First-principles data

ZrWRh₆ (P4/mmm, tetragonal) by r2SCAN => nearest-neighbour spacing d(Rh–Rh) 2.65 Å, shortest W–Rh bond length 2.70 Å, shortest Zr–Rh bond length 2.75 Å
TiV₂O₄ (Fd-3m, cubic) by r2SCAN+U => V/N 11.1 A^3/atom
CaPuO₄ (R-3m, rhombohedral) by r2SCAN+U => hull distance 34 meV per atom, density 7.64 g cm⁻³
HfNb₄Sb₄ (I4/m, tetragonal) by r2SCAN => CIELAB lightness 75, colour parameter a* 2, CIE 1976 b* coordinate 2, C*_ab 3
TiAuIn (P63/mmc) by r2SCAN => DOS at E_F 0.43 per eV per atom
Ta3VMo8 (Immm) by r2SCAN => occupation n_5d per Ta atom 3.9, occupied Ta 5d band center relative to the Fermi level -2.44 eV, occupation n_3d per V atom 3.8, occupied V 3d band center relative to the Fermi level -1.71 eV, occupation n_4d per Mo atom 5.2, occupied Mo 4d band center relative to the Fermi level -2.46 eV
Y₆ZnTe₃Se₂ (C2/m, monoclinic) by r2SCAN+rVV10 => occupation n_4d per Y atom 2.2, occupied Y 4d band center relative to the Fermi level -2.90 eV, occupation n_3d per Zn atom 9.9, occupied Zn 3d band center relative to the Fermi level -7.17 eV, occupation n_5s per Te atom 1.6, occupied Te 5s band center relative to the Fermi level -12.59 eV
TiMnFeSn (F-43m, cubic) by r2SCAN with spin–orbit coupling => Ti orbital moment for magnetization along the a axis -0.018 μ_B, Mn orbital moment for magnetization along the a axis 0.013 μ_B, Fe orbital moment for magnetization along the a axis 0.060 μ_B
Cr₂CoIr₉ (P4/mmm, tetragonal) by r2SCAN => net spin moment 0.02 Bohr magnetons per atom
NaBaYBr₆ (P-31c, trigonal) by r2SCAN+rVV10 => magnitude of e²qQ/h at the Br site 69.0 MHz, Br NQR frequency ν_NQR (highest line) 36.8 MHz
RhTi₃S₆ (R-3, rhombohedral) by r2SCAN => net spin moment 0.00 Bohr magnetons per atom
Zr₅AgBi₃ (P6₃/mcm, hexagonal) by r2SCAN => shortest Zr–Ag bond length 2.86 Å, nearest-neighbour spacing d(Zr–Zr) 2.98 Å, shortest Zr–Bi bond length 3.02 Å
Nb3Te4S2 (C2/m) by r2SCAN+rVV10 (remark: metallic, and in good metals electrons carry most of the heat) => Pugh ratio (K/G) 1.43, longitudinal speed of sound 3.32 km/s, sound velocity v_T (shear mode) 2.00 km/s, average sound speed v_avg 2.21 km/s, Debye temperature θ_D 226 K, minimal lattice thermal conductivity (k_min) 0.48 W/m·K
FeMoO₄F (P4/nmm, tetragonal) by r2SCAN+U => ΔE to next VB (same spin) 0.17 eV
Ce₃InS₆ (P2₁2₁2, orthorhombic) by r2SCAN => electron density-of-states effective mass 0.77 m_0, CB effective density of states at room temperature 1.7e+19 per cm³, separation between the lowest conduction band and the next one of the same spin 0.00 eV, ΔE from CBM to opposite-spin CBM 0.05 eV, effective mass of a hole (m*_h) 39 m_0, density of states effective mass of holes 14 m_0
VCr₄Al (P4/mmm, tetragonal) by r2SCAN => DOS at E_F 0.51 per eV per atom
Cs₂Ca₂NpS₆ (C2/m, monoclinic) by r2SCAN+rVV10 => electron density-of-states effective mass 4.7 m_0, CB effective density of states at room temperature 2.6e+20 per cm³, separation between the lowest conduction band and the next one of the same spin 0.02 eV, effective mass of a hole (m*_h) 2.7 m_0, density of states effective mass of holes 2.7 m_0, effective density of states at the valence band edge at room temperature 1.1e+20 per cm³
CsEuInTe₃ (Cmcm, orthorhombic) by r2SCAN+rVV10 => V/N 40.0 A^3/atom
C₁₂H₁₀Cl₂N₂O₄Pd (P-1, triclinic) by r2SCAN+rVV10 => shortest H–O bond length 1.01 Å, shortest H–C bond length 1.08 Å, shortest C–O bond length 1.23 Å, shortest N–C bond length 1.34 Å, nearest-neighbour spacing d(C–C) 1.38 Å, shortest N–Pd bond length 2.01 Å
Rb₂TbNpO₆ (Fm-3m, cubic) by r2SCAN shifted to the HSE06 gap => direct absorption edge (α = 10 μm⁻¹) 3.96 eV, linear absorption coefficient (direct transitions, 589 nm) 0.00 per μm, η_max of an ideal 0.5 μm thick solar cell (direct transitions only) 0.6 %
K₃AgAu₂Cl₉ (P-3m1, trigonal) by r2SCAN+rVV10 => interband imaginary permittivity ε″ at 0.5 eV 56, interband imaginary permittivity ε″ at 0.75 eV 16, interband imaginary permittivity ε″ at 1 eV 9.1, interband imaginary permittivity ε″ at 1.25 eV 4.1, interband imaginary permittivity ε″ at 1.5 eV 1.8, interband imaginary permittivity ε″ at 2 eV 0.88
Rb₂US₃ (C2/m, monoclinic) by r2SCAN+rVV10 => bulk modulus B_0 38 GPa
sinhalite (MgAlBO₄) by r2SCAN => elastic constant C11 271 GPa, elastic constant C12 100 GPa, elastic constant C13 83.0 GPa, elastic constant C22 364 GPa, elastic constant C23 93.8 GPa, elastic constant C33 460 GPa
(SCl3)(ICl4) (P21/c) by r2SCAN+rVV10 => theoretical minimum direct band gap with spin-orbit coupling 2.07 eV